First-principles data

According to r2SCAN+U, FrCuVF6 (space group Imma) has a magnetic moment of 0.22 μB/atom. According to r2SCAN, Ba2In4Ga3Ge (space group P-4m2, No. 115) has a magnitude of e²qQ/h at the Ge site of 46.8 MHz and a highest nuclear quadrupole resonance frequency of germanium of 7.81 MHz. At the r2SCAN+rVV10 level, Cs2PuO2Br4 (space group P21/c, No. 14) shows an effective density of states in the valence band at 300 K of 3.3e+20 per cm³, a ΔE to next VB (same spin) of 0.00 eV and an absolute VBM↑–VBM↓ separation of 0.14 eV. At the r2SCAN with spin–orbit coupling level, Y3ScTe6 (space group R-3, No. 148) shows a spin splitting of the valence band of 0.00 meV, a coefficient α of the SOC-induced valence-band spin splitting of 0.00 eV Å, a spin splitting of the conduction band of 0.00 meV and a spin-splitting parameter α of the conduction band of 0.00 eV Å. According to r2SCAN with spin–orbit coupling, BaAuScSe3 (space group P21/m) has a spin splitting of the valence band of 0.00 meV, a coefficient α of the SOC-induced valence-band spin splitting of 0.00 eV Å, a spin splitting of the conduction band of 0.00 meV and a spin-splitting parameter α of the conduction band of 0.00 eV Å. According to HSE06, Na2Sr3NpO6 (space group C2/m) has a theoretical energy band gap of 3.75 eV. According to HSE06, K3ZnNp2O9 (space group P-3m1, No. 164) has a largest magnitude of the magnetisation integrated over one Np-centred atomic sphere of 0.99 μ_B. According to r2SCAN, TiCuZn (space group P-6m2, No. 187) has an EFG tensor eigenvalue Vzz for Ti of -1.17 ×10²¹ V/m², a η of the EFG at Ti of 0.00, a magnitude of e²qQ/h at the Ti site of 6.98 MHz, a highest nuclear quadrupole resonance frequency of titanium of 1.50 MHz, an EFG tensor eigenvalue Vzz for Cu of 2.19 ×10²¹ V/m² and a η of the EFG at Cu of 0.00. According to r2SCAN, Ba3YIr2O9 (space group P-3m1, No. 164) has a 2p orbital population per O atom (occupied states) of 5.0 and an oxygen 2p band centre (filled states only, Fermi level at zero) of -3.86 eV. At the r2SCAN level, Sr3PtSn2 (space group Pnma) shows an average atomic basin volume of strontium from Bader analysis of 22.7 Å³, an average atomic basin volume of platinum from Bader analysis of 33.8 Å³ and an average atomic basin volume of tin from Bader analysis of 47.9 Å³. According to r2SCAN, MnGaSe3 (space group Pnma, No. 62) has a theoretical insulating-spin bandgap of 1.81 eV. According to r2SCAN+rVV10, PtC10N2H8Br2Cl2 (space group P-1) has an effective mass of holes in the a direction of 1.6 mₑ, a mh* (⊥ ac plane) of 30 mₑ and a hole effective mass perpendicular to the ab plane of 48 mₑ.